Computed values

| compound | space group | system | method | remark | result | experiment |
|---|---|---|---|---|---|---|
| Ca3AlO | Pm-3m | - | LAK | - | DOS near E$_{F}$ (about ±0.4 eV) 0.495 states/eV per atom | - |
| rhombohedral MgCd$_{4}$Se$_{5}$ | R3m, No. 160 | - | PET-MAD-S 1.6 (machine-learned potential) | - | bulk modulus K 48 GPa | - |
| rhombohedral B$_{5}$N$_{2}$P$_{2}$As | R3m, No. 160 | - | AM05 | - | computed E$_{g}$ 0.2 eV | - |
| tetragonal ZrTiZn$_{2}$Si$_{4}$ | P4mm, No. 99 | - | r2SCAN meta-GGA | - | mass density 5.280 g/cm³; average nearest-neighbor distance 2.598 Å; lattice parameter a 3.684 Å; c lattice constant 8.858 Å; mean bond length between the Zn site and its 12 nearest neighbours 2.729 Å | - |
| tetragonal PdCu$_{6}$Zn | P4/mmm, No. 123 | - | DFT (PBEsol) | - | second-order elastic constant C$_{33}$ 204.1 GPa; second-order elastic constant C$_{44}$ 89.88 GPa; VRH Poisson's ratio 0.342; longitudinal acoustic velocity (polycrystalline average) 5.041 km s⁻¹; transverse acoustic velocity v$_{T}$ in polycrystalline form 2.470 km s⁻¹; Debye temperature Θ$_{D}$ from the average sound velocity 360.8 K | - |
| diamond cubic silicon | Fd$\bar{3}$m, No. 227 | - | HSE06 hybrid DFT | - | computed direct gap E$_{g}$,dir 3.363 eV | smallest direct gap 3.35 eV (298 K, unstrained, E0' transition at zone centre) |
| AlSnTe3 | P-31m | -2% biaxial strain in the (0001) plane | rVV10 | - | cell volume per atom 32 Å³/atom | - |
| tetragonal MgMoRh$_{2}$ | P4/mmm, No. 123 | - | WC | doubtful | mean magnitude of the group velocity on the Fermi surface 4.883 10⁵ m/s | - |